DFT results

DFT (PBEsol) predicts that the band of the twist of CH2 bonded to C and N (the lower in wavenumber of 2 such; one mode per cell) at the reacting site after the step O-H* + SiMe3(NEt2) → O-SiMe2(NEt2)* + CH4 on amorphous SiO2 with 4.1 OH per nm² (1.5 nm² cell) (remark: not checked against measurements; one small patch, and a learned potential made the glass; the product may have lower forms) has an IIR per cell (E ⊥ surface) of 0.1 km/mol.